Compound	System	Functional	Remark	Result
bare alpha-Al2O3 (0001)	surface Al atom (bonded to 3 O, and to Cl of the adsorbate; 0.4 Å above the adsorbate-free surface's top heavy atom; Al-O 1.72 to 1.76 Å, Al-adsorbate Cl 2.20 Å) beside intact adsorbed SnCl4, surface concentration Γ = 0.73 nm⁻²	r2SCAN ΔSCF on r2SCAN+rVV10 geometries	its lab check passed, but had no case like this; partly dissociated, with a bond stretched by over 18%; its calibration, in a metal, may not carry over; at best metastable, as a reacted form is lower	Al 2p3/2 binding energy (referenced to the vacuum level of the adsorbate-free surface, calibrated to one measured line) 78.40 eV
bare Al(111)	surface Al atom (bonded to 9 Al, and to Co of the adsorbate; 0.1 Å above the adsorbate-free surface's top heavy atom) beside the adsorbed product of the step CoCp2 → Co(C5H5)* + C5H5*, coverage 0.91 per nm²	r2SCAN ΔSCF on r2SCAN+rVV10 geometries	its lab check passed, but had no case like this; the product may have lower forms	Al 2p3/2 binding energy (referenced to the Fermi level, calibrated to one measured line) 72.80 eV; aluminum 2p3/2 core-electron binding energy shift (ΔCEBE) from the same level in the substrate 0.15 eV; Al 2p3/2 XPS shift due to initial-state effects, measured from the substrate's own peak 0.19 eV; final-state contribution to the Al 2p3/2 core-level shift relative to the substrate peak -0.04 eV
AlN(0001), with three F for every four top Al atoms	surface Al atom (bonded to 3 N, and to Cl of the adsorbate; 1.9 Å below the adsorbate-free surface's top heavy atom) beside reacted SiH2Cl2 (split into ClH2Si (on Al and F) and Cl (on Al)), coverage 1.00 per nm²	HSE06 ΔSCF on r2SCAN+rVV10 geometries	its lab check passed, but had no case like this; the slab has an unscreened polarization field; the slab's own field lowers the top's lines by roughly 0.55 eV against the substrate's; its calibration, in a metal, may not carry over; other products may be lower	Al 2p3/2 binding energy (referenced to the vacuum level of the adsorbate-free surface, calibrated to one measured line) 80.57 eV